Calculated properties

* Cs2Cd2OSe2 (space group C2/m), (010) surface, 8.7 Å film: DFT-PBEsol ionization potential (IP) 4.39 eV
* GeSc2Te4 (100) (space group I-4m2, tetragonal), 5.8 Å thick: HSEsol ionization potential (IP) 5.33 eV
* sodium aluminium hydride (NaAlH4) (space group I41/a, tetragonal), (101) surface, 13.5 Å thick: DFT-HSE06 ionization potential (IP) 6.42 eV
* chalcopyrite CuBSe2 (space group I-42d), (110) surface, 3.7 Å film: DFT-HSE06 ionization potential (IP) 6.38 eV
* zircon-type ScAsO4 (space group I41/amd), (110) surface, 7.1 Å film: DFT (LDA) ionization potential (IP) 8.01 eV
* Mg2SeI2 (space group R-3m, rhombohedral), free-standing 2D crystal, layer number N = 1: HSE06+D3 ionization potential (IP) 6.76 eV
* TiHfS4 (100) (space group P21, monoclinic), 11.6 Å thick: BLYP ionization potential (IP) 5.59 eV
* VMgO3 (010) (space group Cmcm, orthorhombic), 20.3 Å thick: DFT-PBEsol ionization potential (IP) 4.45 eV
* InSbSe3, neutral Sb-on-In antisite in a sheet, 35-atom cell: TM (remark: doubtful) ionization potential (IP) 5.36 eV
* Zn2MgTe3 (010) (space group Cc, monoclinic), 6.6 Å thick: DFT (LDA) ionization potential (IP) 5.44 eV
* MnS6F2 (space group C2/m, monoclinic), free-standing 2D crystal, layer number N = 1: r²SCAN+D3(BJ) (remark: not the ground state) ionization potential (IP) 5.23 eV
* alpha-silver metavanadate (001), 7.9 Å thick: r²SCAN+D3(BJ) ionization potential (IP) 6.91 eV
* GdS2 (space group P21/c), (001) surface, 3.9 Å film: DFT-HSE06 ionization potential (IP) 6.76 eV
* Zn2Cd3MgS6, (10-10) thin film, ~12 Å thick ({11-20} of the parent hexagonal lattice), outermost S replaced by Se: DFT-PBEsol ionization potential (IP) 6.10 eV
* AlIn2As3 (10-10) (space group P63mc, hexagonal), 3.6 Å thick: HISS ionization potential (IP) 5.78 eV
* InGa2AsSb2 (space group Imm2), (100) surface, 8.6 Å film: HISS ionization potential (IP) 5.35 eV
* AcNaTe2, (11-20) thin film, thickness ≈ 9 Å, indexed as {110} in the underlying cubic cell, Sb substituted for the outermost Ac: DFT-r2SCAN ionization potential (IP) 5.25 eV
* Pt4HfS4Se6 (space group C2/m, monoclinic), free-standing 2D crystal, 2-layer stack: HSE06+D3(BJ) ionization potential (IP) 5.86 eV
* Ga2In2S3Se, free-standing 2D crystal: DFT (LDA) (remark: doubtful) ionization potential (IP) 6.41 eV
* Mo2W3S6Se4 (space group Cm, monoclinic), free-standing 2D crystal, layer number N = 1: rev-vdW-DF2 ionization potential (IP) 5.76 eV
* SiSb2Te4 (space group R-3m, rhombohedral), free-standing 2D crystal, 2-layer stack: DFT (LDA) ionization potential (IP) 4.75 eV
* CoAsO4 (110) (space group Imma, orthorhombic), 4.0 Å thick: DFT-PBEsol ionization potential (IP) 6.40 eV
* LaPTe (010) (space group Pnma, orthorhombic), 8.0 Å thick: DFT-HSE06 ionization potential (IP) 4.71 eV
* indium(III) arsenide (InAs) (space group P42/mnm, tetragonal), (001) surface, 6.5 Å thick: DFT-PBEsol ionization potential (IP) 4.88 eV; vs lab value: InAs (F-43m): ionisation energy = 5.3 eV (photoemission threshold)